Calculated properties

Compound & Symmetry & System & Theory & Remark & Result \\
\hline
K$_{4}$MnCl$_{6}$ (potassium manganese chloride) & Im$\bar{3}$m & neutral manganese vacancy defect, supercell size: 44 atoms & r²SCAN+rVV10 & - & net spin magnetisation per cell 13 μ_B; maximum atom-resolved spin moment 4.375 μ_B \\
Mg$_{2}$PbMnO$_{6}$ (magnesium lead manganese oxide) & R3 & indium-for-magnesium substitution (site 1 of 2), site fraction 1/8 & AM05 & doubtful & net spin magnetisation per cell 11 μ_B \\
InGa$_{3}$N$_{4}$ (indium gallium nitride) & Pmm2 & neutral nitrogen vacancy defect (next to 2 Ga and 2 In), supercell size: 32 atoms & v2-sregTM & doubtful & net spin magnetisation per cell 0.109 μ_B; maximum atom-resolved spin moment 0.016 μ_B \\
MoSCl$_{3}$ & P$\bar{1}$ & selenium-for-chlorine substitution (site 2 of 3), site fraction 1/24 & rVV10 & - & net spin magnetisation per cell 7 μ_B; maximum atom-resolved spin moment 0.745 μ_B \\
In$_{2}$CrMnO$_{6}$ (indium chromium manganese oxide) & P1 & sulfur-for-oxygen substitution (site 4 of 6), site fraction 1/18 & r²SCAN+rVV10 & - & net spin magnetisation per cell 21 μ_B; maximum atom-resolved spin moment 3.516 μ_B \\
CdCN$_{2}$ & R$\bar{3}$m & iridium-for-cadmium substitution, site fraction 1/8 & PBEsol & doubtful & net spin magnetisation per cell 0.133 μ_B; maximum atom-resolved spin moment 0.028 μ_B \\
La$_{3}$CuSiS$_{7}$ & P6$_{3}$ & bismuth-for-sulfur substitution (site 2 of 3), site fraction 1/14 & r2SCAN & - & net spin magnetisation per cell 1 μ_B; maximum atom-resolved spin moment 0.226 μ_B \\
KNa$_{2}$NiO$_{2}$ (potassium sodium nickel oxide) & I4/mmm & iron-for-nickel substitution, site fraction 1/5 & HISS & - & net spin magnetisation per cell 7 μ_B; maximum atom-resolved spin moment 2.708 μ_B \\
NaCd$_{2}$GaO$_{4}$ (sodium cadmium gallium oxide) & I$\bar{4}$2m & neutral sodium vacancy defect, supercell size: 40 atoms & PBEsol & - & net spin magnetisation per cell 0.920 μ_B; maximum atom-resolved spin moment 0.084 μ_B \\
Nb$_{4}$MoSSe$_{9}$ & R3m & antimony-for-selenium substitution (site 8 of 9), dopant: Sb, 3.7% & r²SCAN+D3(BJ) & doubtful & net spin magnetisation per cell 8.41 μ_B \\
CdAs$_{2}$ (cadmium arsenide) & I4$_{1}$22 & lead-for-arsenic substitution, site fraction 1/16 & LAK & - & net spin magnetisation per cell 1 μ_B; maximum atom-resolved spin moment 0.357 μ_B \\
NiWO$_{4}$ (nickel tungsten oxide) & P2/c & antimony-for-tungsten substitution, dopant: Sb, 12.5% & r²SCAN+rVV10 & not the ground state & net spin magnetisation per cell 17 μ_B; maximum atom-resolved spin moment 1.745 μ_B \\
Al$_{2}$PAs & P3m1 & neutral arsenic self-interstitial, supercell size: 64 atoms & LDA & doubtful & net spin magnetisation per cell 0.000 μ_B; maximum atom-resolved spin moment 0.000 μ_B \\
FeCl$_{4}$ (iron chloride) & Cmmm & neutral iron on the chlorine site (1-fold site), supercell size: 30 atoms & rVV10 & doubtful & net spin magnetisation per cell 0.410 μ_B; maximum atom-resolved spin moment 3.488 μ_B \\
Zr$_{3}$GeO$_{8}$ & I$\bar{4}$2m & neutral interstitial lithium atom, supercell size: 24 atoms & AM05 & doubtful: the moment doesn't fit the electron count, so bands are partly filled on this k-mesh & net spin magnetisation per cell 0.892 μ_B; maximum atom-resolved spin moment 0.195 μ_B \\
Rb$_{2}$PtBr$_{2}$I$_{4}$ & I4/mmm & neutral bromine self-interstitial, supercell size: 36 atoms & r2SCAN & doubtful & net spin magnetisation per cell 1 μ_B; maximum atom-resolved spin moment 0.396 μ_B \\